Simulation summary

compound  case  theory  remark  result
amorphous Ga2O3  O atom (neighbours Ga at 1.82 Å (which has 4 O), Ga at 1.84 Å (5 O), Ga at 2.34 Å (4 O); 2.8 Å from the defect) at an O vacancy (charge 0; the missing O was bonded to 3 Ga; nearest metals Ga at 1.7 Å, Ga at 1.7 Å, Ga at 2.1 Å, Ga at 3.1 Å and Ga at 3.2 Å), 1 eV broadening, energy scale calibrated to ZnO's measured peak  r2SCAN with a full core hole  such values missed their lab check; a learned potential made the glass  onset of the O K-edge absorption (where the cross-section reaches 0.25 Mb) 532.05 eV; centroid of the O K-edge absorption (over 528 to 548 eV) 538.27 eV; peak energy of the O K-edge absorption (1st of 3 peaks) 534.0 eV; peak energy of the O K-edge absorption (2nd of 3 peaks) 537.3 eV; peak energy of the O K-edge absorption (3rd of 3 peaks) 540.0 eV
amorphous InGaZnO4 of low density (5.53 g/cm³)  O atom (neighbours Ga at 1.84 Å (which has 4 O), Zn at 1.98 Å (4 O), Zn at 1.99 Å (4 O), In at 2.28 Å (6 O)), defect-free, quenched sample 8, 1 eV broadening, energy scale calibrated to ZnO's measured peak  LAK with a full core hole on r2SCAN geometries  such values missed their lab check; a learned potential made the glass  onset of the O K-edge absorption (where the cross-section reaches 0.25 Mb) 532.29 eV; centroid of the O K-edge absorption (over 528 to 548 eV) 538.53 eV; peak energy of the O K-edge absorption (1st of 3 peaks) 534.4 eV; peak energy of the O K-edge absorption (2nd of 3 peaks) 538.4 eV; peak energy of the O K-edge absorption (3rd of 3 peaks) 543.8 eV
amorphous oxide of In and Zn in the atomic ratio 5:1  O atom (neighbours Zn at 1.93 Å (which has 4 O), In at 2.07 Å (6 O), In at 2.10 Å (5 O)), pristine, quenched model 6, 1 eV broadening, energies calibrated against the measured ZnO peak  LAK with a full core hole on r2SCAN geometries  such values missed their lab check; a learned potential made the glass  onset of the O K-edge absorption (where the cross-section reaches 0.25 Mb) 531.06 eV; centroid of the O K-edge absorption (over 528 to 548 eV) 538.43 eV; peak energy of the O K-edge absorption (1st of 4 peaks) 533.1 eV; peak energy of the O K-edge absorption (2nd of 4 peaks) 539.2 eV; peak energy of the O K-edge absorption (3rd of 4 peaks) 541.6 eV; peak energy of the O K-edge absorption (4th of 4 peaks) 545.1 eV
amorphous indium gallium zinc oxide with an atomic ratio of In:Ga:Zn = 2:1:1  O atom (of a hydroxyl; neighbours Zn at 2.10 Å (which has 4 O), In at 2.21 Å (5 O), In at 2.28 Å (5 O); H at 1.007 Å; 1.01 Å from the defect) at interstitial H (charge +1; as a hydroxyl; nearest metals Ga at 2.5 Å, Zn at 2.6 Å, In at 2.7 Å, Zn at 2.8 Å and In at 3.0 Å), smeared by 1 eV, energy axis anchored to the peak position measured for ZnO  LAK with a full core hole on r2SCAN geometries  such values missed their lab check; a learned potential made the glass; includes a lasting rearrangement of the glass  onset of the O K-edge absorption (where the cross-section reaches 0.25 Mb) 532.86 eV; centroid of the O K-edge absorption (over 528 to 548 eV) 539.58 eV; peak energy of the O K-edge absorption (1st of 3 peaks) 534.2 eV; peak energy of the O K-edge absorption (2nd of 3 peaks) 539.9 eV; peak energy of the O K-edge absorption (3rd of 3 peaks) 545.9 eV
In<sub>2</sub>O<sub>3</sub> in the amorphous phase  O atom (of a hydroxyl; neighbours In at 2.14 Å (which has 5 O), In at 2.28 Å (5 O), In at 2.34 Å (6 O); H at 1.027 Å; 1.03 Å from the defect) at interstitial H (charge +1; as a hydroxyl; nearest metals In at 2.6 Å, In at 2.7 Å, In at 2.7 Å, In at 2.9 Å and In at 2.9 Å), smeared by 1 eV, energy axis anchored to the peak position measured for ZnO  r2SCAN with a full core hole  such values missed their lab check; a learned potential made the glass  onset of the O K-edge absorption (where the cross-section reaches 0.25 Mb) 533.09 eV; centroid of the O K-edge absorption (over 528 to 548 eV) 539.33 eV; peak energy of the O K-edge absorption (1st of 2 peaks) 534.7 eV; peak energy of the O K-edge absorption (2nd of 2 peaks) 539.6 eV
amorphous indium gallium zinc oxide with an atomic ratio of In:Ga:Zn = 1:4:1  O atom (of a hydroxyl; neighbours Ga at 1.91 Å (which has 4 O), Ga at 1.93 Å (5 O); H at 0.983 Å; 0.98 Å from the defect) at interstitial H (charge +1; as a hydroxyl; nearest metals Ga at 2.4 Å, Ga at 2.4 Å, Ga at 2.8 Å, Zn at 2.9 Å and Ga at 3.0 Å), smeared by 1 eV, energy axis anchored to the peak position measured for ZnO  r2SCAN with a full core hole  such values missed their lab check; a learned potential made the glass  onset of the O K-edge absorption (where the cross-section reaches 0.25 Mb) 534.38 eV; centroid of the O K-edge absorption (over 528 to 548 eV) 539.63 eV; peak energy of the O K-edge absorption (the only peak) 537.8 eV
amorphous oxide of In and Ga in the atomic ratio 1:5  O atom (neighbours Ga at 1.89 Å (which has 4 O), Ga at 1.90 Å (4 O), Ga at 2.02 Å (4 O); 1.98 Å from the defect) at an O vacancy (charge 0; the missing O was bonded to 3 Ga; nearest metals Ga at 1.5 Å, Ga at 1.7 Å, Ga at 1.9 Å, Ga at 3.6 Å and Ga at 3.6 Å), smeared by 1 eV, energy axis anchored to the peak position measured for ZnO  r2SCAN with a full core hole  such values missed their lab check; a learned potential made the glass  onset of the O K-edge absorption (where the cross-section reaches 0.25 Mb) 531.72 eV; centroid of the O K-edge absorption (over 528 to 548 eV) 538.86 eV; peak energy of the O K-edge absorption (1st of 4 peaks) 533.4 eV; peak energy of the O K-edge absorption (2nd of 4 peaks) 538.0 eV; peak energy of the O K-edge absorption (3rd of 4 peaks) 540.3 eV; peak energy of the O K-edge absorption (4th of 4 peaks) 541.8 eV
amorphous In-Ga-Zn oxide (In:Ga:Zn = 2:3:1)  O atom (neighbours Ga at 1.84 Å (which has 4 O), Ga at 1.84 Å (5 O), In at 2.21 Å (6 O)), defect-free, quenched sample 2, 1 eV broadening, energy scale calibrated to ZnO's measured peak  r2SCAN with a full core hole  such values missed their lab check; a learned potential made the glass  onset of the O K-edge absorption (where the cross-section reaches 0.25 Mb) 532.11 eV; centroid of the O K-edge absorption (over 528 to 548 eV) 538.74 eV; peak energy of the O K-edge absorption (1st of 3 peaks) 533.8 eV; peak energy of the O K-edge absorption (2nd of 3 peaks) 538.2 eV; peak energy of the O K-edge absorption (3rd of 3 peaks) 541.0 eV